DFT results

1. WNiSi [Amm2], at 12 GPa: GGA-PBE N(E) within ~0.4 eV of EF 0.567 states/eV per atom
2. monoclinic Si₈C₃Ge₅ [Cm], +2.4% biaxial strain in the (001) plane, other dimensions held: PBE+D3(BJ) N(E) within ~0.4 eV of EF 0.142 states/eV per atom
3. orthorhombic Ti₅VO₁₀ [Amm2], +1% biaxial strain in the (001) plane: GGA-PBEsol N(E) within ~0.4 eV of EF 0.613 states/eV per atom, spin polarisation near the Fermi level 50.20 %, largest single-site spin moment (m_max) 1.548 μ_B, strain energy per atom 1.908 meV per atom, mean in-plane stress σ∥ (positive = tensile) 2.465 GPa
4. monoclinic W₃ZrO₈ [P2/m]: GGA-PBE N(E) within ~0.4 eV of EF 0.404 states/eV per atom, G_VRH 109.5 GPa, Young's modulus (Voigt–Reuss–Hill average) 286.8 GPa
5. monoclinic ZrW₄Ti₃Si₈ [Pm], +1.5% uniaxial strain along [100], other dimensions held: GGA-PBE N(E) within ~0.4 eV of EF 0.642 states/eV per atom, spin polarisation near the Fermi level 0.12 %, largest single-site spin moment (m_max) 0.123 μ_B, strain energy per atom 2.652 meV per atom, σ_uniaxial (tensile > 0) 3.658 GPa
6. orthorhombic ordered CrSe₀.₅Te₀.₅ [Amm2], -2.25% biaxial strain in the (100) plane: r²SCAN N(E) within ~0.4 eV of EF 0.565 states/eV per atom, largest single-site spin moment (m_max) 3.627 μ_B
7. orthorhombic ScB₅P₆ [Amm2]: PBE+D3(BJ) N(E) within ~0.4 eV of EF 0.234 states/eV per atom
8. tetragonal CoNi₄Si₁₀ [I4/m]: r²SCAN N(E) within ~0.4 eV of EF 0.196 states/eV per atom
9. rhombohedral Mo₂Si₅C₇ [R3m], at 4 GPa: rSCAN N(E) within ~0.4 eV of EF 0.252 states/eV per atom
10. orthorhombic In [Cmme], at 1 GPa: GGA-PBEsol N(E) within ~0.4 eV of EF 0.466 states/eV per atom
11. hexagonal ScB₅N₆ [P6̄m2]: PBE+D3(BJ) (remark: doubtful) N(E) within ~0.4 eV of EF 0.155 states/eV per atom
12. cubic Ti₄Co₃Ni₅Sn₄ [P4̄3m]: GGA-PBEsol (remark: doubtful: the average over energy may be far from the value at the Fermi level itself, and can even change the other way) N(E) within ~0.4 eV of EF 0.888 states/eV per atom